Computed values

Q: What does r2SCAN-D4/SMD//B3LYP-D4 give for the cleavage of the Si–C bond in Si(CH$_2$SiH$_3$)(OH)$_2$-CH$_2$SiH$_3$ (model cluster for SiC or SiCO) by aqueous HF$_2$⁻ (associative attack at 1 molar etchant, with 3 more water molecules included explicitly) (remark: this method missed its lab check; the change with temperature is unreliable)?
A: The log10 of the Eyring rate per bond in s⁻¹ (80 °C, 1 mol/L of etchant) is -8.8.

Q: What does LC-ωPBE-D3(BJ)/SMD//B3LYP-D4 give for the Si–Si bond-breaking reaction in H2O solution between the HF$_2$⁻ anion and an edge SiHF-Si unit of the H-saturated Si10 cage representing a silicon (100) facet (associative attack at 1 molar etchant, with 3 more water molecules included explicitly) (remark: this method missed its lab check; the change with temperature is unreliable; B3LYP-D4 and ωB97M-V disagree, so the saddle may be misplaced)?
A: The log10 of the Eyring rate per bond in s⁻¹ (80 °C, 1 mol/L of etchant) is -2.2.

Task: estimate the LC-ωPBE-D3(BJ)/SMD//B3LYP-D4 result for Si–Si bond breaking by HF attack on Si(SiH$_3$)$_2$(OH)-SiH$_3$ in water (cluster model for Si) (associative attack at 1 molar etchant, with 2 more water molecules included explicitly) (remark: this method missed its lab check; the change with temperature is unreliable).
Answer: log10 of the Eyring rate per bond in s⁻¹ (80 °C, 1 mol/L of etchant) -7.1

Task: estimate the DLPNO-CCSD(T)/CBS//B3LYP-D4 plus ωB97M-V/SMD solvation result for the aqueous-phase hydrolysis of the Si-O linkage by water in the Si(OSiH$_3$)$_2$(OH)-OSiH$_3$ cluster representing SiO$_2$ (in neat water with 3 additional explicit waters, associative route) (remark: this method missed its lab check; the change with temperature is unreliable).
Answer: log10 of the Eyring rate per bond in s⁻¹ (80 °C, in pure water) -2.7 and log10 of the Eyring rate per bond in s⁻¹ (160 °C, in pure water) -1.7

Task: estimate the DLPNO-CCSD(T)/CBS//B3LYP-D4 plus ωB97M-V/SMD solvation result for the aqueous cleavage of the Si-C bond of Si(OH)3-CH2NH2 (a cluster model of a low-k film, as made or after a plasma) by OH⁻ (associative attack at 1 molar etchant, with 3 more water molecules included explicitly) (remark: this method missed its lab check; the change with temperature is unreliable).
Answer: log10 of the Eyring rate per bond in s⁻¹ (80 °C, 1 mol/L of etchant) -2.5

Q: What does r2SCAN-D4/SMD//B3LYP-D4 give for the Si–O bond-breaking reaction SiF$_3$-OGe(OH)$_3$ + F⁻ in water (SiGe oxide cluster model) (associative attack at 1 molar etchant, with 3 more water molecules included explicitly) (remark: this method missed its lab check; the change with temperature is unreliable)?
A: The log10 of the Eyring rate per bond in s⁻¹ (80 °C, 1 mol/L of etchant) is 8.2.

Q: What does LC-ωPBE-D3(BJ)/SMD//B3LYP-D4 give for the aqueous cleavage of the Si-C bond of Si(OSiH3)3-CH3 (a cluster model of a low-k organosilicate) by H3PO4 (3 further explicit waters, etchant at 1 mol/L, direct path with no adduct) (remark: this method missed its lab check; the change with temperature is unreliable)?
A: The log10 of the Eyring rate per bond in s⁻¹ (80 °C, 1 mol/L of etchant) is -17.0 and the log10 of the Eyring rate per bond in s⁻¹ (160 °C, 1 mol/L of etchant) is -13.6.

Task: estimate the ωB97M-V/C-PCM//B3LYP-D4 result for the aqueous cleavage of the Si-C bond of Si(OH)3-CH2SiH3 (a cluster model of SiC or SiCO) by HF with H3O⁺ (3 further explicit waters, etchant at 1 mol/L, its parts already together, dissociative path) (remark: this method missed its lab check; the change with temperature is unreliable).
Answer: log10 of the Eyring rate per bond in s⁻¹ (80 °C, 1 mol/L of preassociated etchant) -11.1

Task: estimate the PBE0-D3(BJ)/SMD//B3LYP-D4 result for the wet-etch step in which aqueous F⁻ breaks the Si-C bond of the SiC or SiCO model cluster Si(OH)$_3$-CH$_2$SiH$_3$ (associative attack at 1 molar etchant, with 6 more water molecules included explicitly) (remark: this method missed its lab check; the change with temperature is unreliable).
Answer: log10 of the Eyring rate per bond in s⁻¹ (80 °C, 1 mol/L of etchant) -7.6

Q: What does PBE0-D3(BJ)/SMD//B3LYP-D4 give for the aqueous oxidation of the Si-Si bond of SiH(OH)-Si on an edge of a ten-atom cage cut from silicon and capped with H, as on a (100) face (a cluster model of silicon) by HO2⁻ (3 further explicit waters, etchant at 1 mol/L, multistep oxidation) (remark: this method missed its lab check; the change with temperature is unreliable)?
A: The log10 of the Eyring rate per bond in s⁻¹ (80 °C, 1 mol/L of etchant) is 6.1.

Task: estimate the LC-ωPBE-D3(BJ)/SMD//B3LYP-D4 result for the aqueous cleavage of the Si-O bond of Si(OH)F2-OSiH3 (a cluster model of SiO2) by HF2⁻ (1 further explicit water, etchant at 1 mol/L, associative path) (remark: this method missed its lab check; the change with temperature is unreliable; with so few waters the separated reactants lie too high, so the etchant seems too reactive).
Answer: log10 of the Eyring rate per bond in s⁻¹ (80 °C, 1 mol/L of etchant) 5.7

Q: What does r2SCAN-D4/SMD//B3LYP-D4 give for the aqueous oxidation of the Si-H bond of Si(OSiH3)3-H (a cluster model of silicon's native oxide) by HOCl (1 M etchant, +3 explicit H2O, multi-step oxidation) (remark: this method missed its lab check; the change with temperature is unreliable)?
A: The log10 of the Eyring rate per bond in s⁻¹ (80 °C, 1 mol/L of etchant) is 0.9.

Task: estimate the r2SCAN-D4/SMD//B3LYP-D4 result for Si-N bond breaking by H2O (aqueous, Si3N4 cluster model Si(NH$_2$)(OH)$_2$-NH$_2$) (in neat water with 3 additional explicit waters, associative route) (remark: this method missed its lab check; the change with temperature is unreliable; ωB97M-V's Si-N barriers are far below those from measured etch rates).
Answer: log10 of the Eyring rate per bond in s⁻¹ (80 °C, in pure water) 5.1 and log10 of the Eyring rate per bond in s⁻¹ (160 °C, in pure water) 5.2

Task: estimate the LC-ωPBE-D3(BJ)/SMD//B3LYP-D4 result for the aqueous cleavage of the Si-O bond of Si(OH)3-OSi(OH)3 (a cluster model of SiO2) by HF with H3O⁺ (3 further explicit waters, etchant at 1 mol/L, its parts already together, associative path) (remark: this method missed its lab check; the change with temperature is unreliable).
Answer: log10 of the Eyring rate per bond in s⁻¹ (80 °C, 1 mol/L of preassociated etchant) 1.7

Q: What does r2SCAN-D4/SMD//B3LYP-D4 give for wet-chemical scission of the organosilicate low-k model compound Si(OSiH$_3$)$_3$–CH$_3$ at its Si–C bond by two molecules of HF in aqueous medium (associative mechanism, 3 additional explicit waters, preformed etchant complex at 1 mol/L) (remark: this method missed its lab check; the change with temperature is unreliable)?
A: The log10 of the Eyring rate per bond in s⁻¹ (80 °C, 1 mol/L of preassociated etchant) is -12.5.

Q: What does LC-ωPBE-D3(BJ)/SMD//B3LYP-D4 give for the aqueous cleavage of the Si-O bond of Si(OSiH3)2(NH2)-OSiH3 (a cluster model of silicon oxynitride) by HF2⁻ (3 further explicit waters, etchant at 1 mol/L, associative path) (remark: this method missed its lab check; the change with temperature is unreliable; probably overstates the barrier, as another protonated group would leave first)?
A: The log10 of the Eyring rate per bond in s⁻¹ (80 °C, 1 mol/L of etchant) is 1.5.

Q: What does PBE0-D3(BJ)/SMD//B3LYP-D4 give for the oxidative attack of H$_2$O$_2$ on the Si–Si bond of Si(OH)$_3$–SiH$_3$ (a cluster representing silicon) in water (1 M etchant, +6 explicit H2O, multi-step oxidation) (remark: this method missed its lab check; the change with temperature is unreliable)?
A: The log10 of the Eyring rate per bond in s⁻¹ (80 °C, 1 mol/L of etchant) is -0.8.

Task: estimate the ωB97M-V/C-PCM//B3LYP-D4 result for the aqueous cleavage of the Sc-N bond of Sc(OH)2(H2O)-NHSc(OH)2(H2O) (a cluster model of ScN) by HF with H3O⁺ (3 further explicit waters, etchant at 1 mol/L, its parts already together, a path on which the metal first binds the new group) (remark: this method missed its lab check; the change with temperature is unreliable; rough, as its top isn't a saddle; the metal has fewer neighbors than in many solids, so may react far more easily than its film; the metal may hold too few waters; ωB97M-V's barriers on metals are below measured ones; forms with a further bridge, which can be much lower, were left out).
Answer: log10 of the Eyring rate per bond in s⁻¹ (80 °C, 1 mol/L of preassociated etchant) 1.0

Task: estimate the r2SCAN-D4/SMD//B3LYP-D4 result for Si-H cleavage by OH⁻(aq) in SiH(SiH$_3$)$_2$-H (cluster model for Si) (associative attack at 1 molar etchant, with 4 more water molecules included explicitly) (remark: this method missed its lab check; the change with temperature is unreliable).
Answer: log10 of the Eyring rate per bond in s⁻¹ (80 °C, 1 mol/L of etchant) 1.8

Task: estimate the PBE0-D3(BJ)/SMD//B3LYP-D4 result for the aqueous cleavage of the Si-C bond of Si(OH)3-C≡CH (a cluster model of a low-k film, as made or after a plasma) by water (in neat water with 3 additional explicit waters, associative route) (remark: this method missed its lab check; the change with temperature is unreliable).
Answer: log10 of the Eyring rate per bond in s⁻¹ (80 °C, in pure water) -3.8 and log10 of the Eyring rate per bond in s⁻¹ (160 °C, in pure water) -2.4

Task: estimate the DLPNO-CCSD(T)/CBS//B3LYP-D4 plus ωB97M-V/SMD solvation result for the reaction Ge(SiH$_3$)(OH)$_2$-H + F⁻ (Ge-H cleavage, aqueous, SiGe cluster model) (associative attack at 1 molar etchant, with 3 more water molecules included explicitly) (remark: this method missed its lab check; the change with temperature is unreliable; ωB97M-V's barriers for Ge and SiGe are far above those from measured etch rates).
Answer: log10 of the Eyring rate per bond in s⁻¹ (80 °C, 1 mol/L of etchant) -10.2

Task: estimate the PBE0-D3(BJ)/SMD//B3LYP-D4 result for the Si(NH$_2$)$_2$(OH)-N(SiH$_3$)$_2$ + H$_3$O⁺ acid hydrolysis reaction in water (Si–N cleavage, silicon nitride cluster model) (associative attack at 1 molar etchant, with 3 more water molecules included explicitly) (remark: this method missed its lab check; the change with temperature is unreliable; probably overstates the barrier, as another protonated group would leave first; ωB97M-V's Si-N barriers are far below those from measured etch rates).
Answer: log10 of the Eyring rate per bond in s⁻¹ (80 °C, 1 mol/L of etchant) 2.3 and log10 of the Eyring rate per bond in s⁻¹ (160 °C, 1 mol/L of etchant) 3.9

Q: What does ωB97M-V/C-PCM//B3LYP-D4 give for HF attack on a SiF$_3$-GeH$_3$ cluster representing SiGe with Si–Ge bond rupture in aqueous medium (associative attack at 1 molar etchant, with 3 more water molecules included explicitly) (remark: this method missed its lab check; the change with temperature is unreliable; a lower path may exist; ωB97M-V's barriers for Ge and SiGe are far above those from measured etch rates)?
A: The log10 of the Eyring rate per bond in s⁻¹ (80 °C, 1 mol/L of etchant) is -2.6.

Q: What does DLPNO-CCSD(T)/CBS//B3LYP-D4 plus ωB97M-V/SMD solvation give for Si-H cleavage by OH⁻(aq) in Si(SiH$_3$)(OH)$_2$-H (cluster model for Si) (associative attack at 1 molar etchant, with 3 more water molecules included explicitly) (remark: this method missed its lab check; the change with temperature is unreliable)?
A: The log10 of the Eyring rate per bond in s⁻¹ (80 °C, 1 mol/L of etchant) is 5.5.

Q: What does PBE0-D3(BJ)/SMD//B3LYP-D4 give for the aqueous cleavage of the Si-C bond of SiF-CH2 at a corner of the cage Si4(CH2)6, whose other corners bear H (a cluster model of SiC) by HF (associative attack at 1 molar etchant, with 3 more water molecules included explicitly) (remark: this method missed its lab check; the change with temperature is unreliable)?
A: The log10 of the Eyring rate per bond in s⁻¹ (80 °C, 1 mol/L of etchant) is -14.4.

Q: What does ωB97M-V/C-PCM//B3LYP-D4 give for the aqueous cleavage of the Ga-Sb bond of Ga(OH)2(H2O)-SbH2 (a cluster model of GaSb) by acid hydrolysis with H3O⁺ (3 further explicit waters, etchant at 1 mol/L, hydrolysis) (remark: this method missed its lab check; the change with temperature is unreliable; the metal has fewer neighbors than in many solids, so may react far more easily than its film; the metal may hold too few waters; ωB97M-V's barriers on metals are below measured ones)?
A: The log10 of the Eyring rate per bond in s⁻¹ (80 °C, 1 mol/L of etchant) is -4.2 and the log10 of the Eyring rate per bond in s⁻¹ (160 °C, 1 mol/L of etchant) is -1.8.

Task: estimate the PBE0-D3(BJ)/SMD//B3LYP-D4 result for the aqueous cleavage of the Si-O bond of Si(OH)3-OZr(OH)3 (a cluster model of a silicate of Zr) by OH⁻ (3 further explicit waters, etchant at 1 mol/L, associative path) (remark: this method missed its lab check; the change with temperature is unreliable; the metal has fewer neighbors than in many solids, so may react far more easily than its film; the metal may hold too few waters; forms with a further bridge, which can be much lower, were left out).
Answer: log10 of the Eyring rate per bond in s⁻¹ (80 °C, 1 mol/L of etchant) 0.6

Task: estimate the ωB97M-V/C-PCM//B3LYP-D4 result for the aqueous cleavage of the Al-N bond of Al(OH)2(H2O)-NHAl(OH)2(H2O) (a cluster model of AlN) by water (helped by NH3) (3 further explicit waters, etchant at 1 mol/L, hydrolysis) (remark: this method missed its lab check; the change with temperature is unreliable; the metal has fewer neighbors than in many solids, so may react far more easily than its film; the metal may hold too few waters; ωB97M-V's barriers on metals are below measured ones; forms with a further bridge, which can be much lower, were left out).
Answer: log10 of the Eyring rate per bond in s⁻¹ (80 °C, 1 mol/L of etchant) 6.3

Q: What does ωB97M-V/C-PCM//B3LYP-D4 give for the silicon nitride wet-etch step in which aqueous HF with H$_3$PO$_4$ breaks the Si-N bond of the model cluster Si(NH$_2$)$_3$-NH$_2$ (associative mechanism, 3 additional explicit waters, preformed etchant complex at 1 mol/L) (remark: this method missed its lab check; the change with temperature is unreliable; ωB97M-V's Si-N barriers are far below those from measured etch rates)?
A: The log10 of the Eyring rate per bond in s⁻¹ (80 °C, 1 mol/L of preassociated etchant) is -2.2 and the log10 of the Eyring rate per bond in s⁻¹ (160 °C, 1 mol/L of preassociated etchant) is 0.7.

Task: estimate the DLPNO-CCSD(T)/CBS//B3LYP-D4 plus ωB97M-V/SMD solvation result for the aqueous cleavage of the Al-N bond of [Al(OH)3-NH2]⁻ (a cluster model of AlN in an alkali) by acid hydrolysis with H3O⁺ (hydrolysis in 1 M etchant with 3 extra explicit solvent waters) (remark: this method missed its lab check; the change with temperature is unreliable; the metal has fewer neighbors than in many solids, so may react far more easily than its film; the metal may hold too few waters; ωB97M-V's barriers on metals are below measured ones).
Answer: log10 of the Eyring rate per bond in s⁻¹ (80 °C, 1 mol/L of etchant) 8.5 and log10 of the Eyring rate per bond in s⁻¹ (160 °C, 1 mol/L of etchant) 9.5

Q: What does r2SCAN-D4/SMD//B3LYP-D4 give for the H$_3$O⁺-assisted cleavage of the Si–N bond of Si(OH)$_3$-NHSiH$_3$ (a Si3N4 model cluster) by H$_3$PO$_4$ in water (associative mechanism, 3 additional explicit waters, preformed etchant complex at 1 mol/L) (remark: this method missed its lab check; the change with temperature is unreliable; ωB97M-V's Si-N barriers are far below those from measured etch rates)?
A: The log10 of the Eyring rate per bond in s⁻¹ (80 °C, 1 mol/L of preassociated etchant) is 7.3 and the log10 of the Eyring rate per bond in s⁻¹ (160 °C, 1 mol/L of preassociated etchant) is 6.3.

Q: What does LC-ωPBE-D3(BJ)/SMD//B3LYP-D4 give for oxidative attack by H$_2$O$_2$ on the Si–H bond of SiH$_3$-H in water (single-step oxidation in 1 M etchant, 3 extra water molecules treated explicitly) (remark: this method missed its lab check; the change with temperature is unreliable)?
A: The log10 of the Eyring rate per bond in s⁻¹ (80 °C, 1 mol/L of etchant) is -11.9.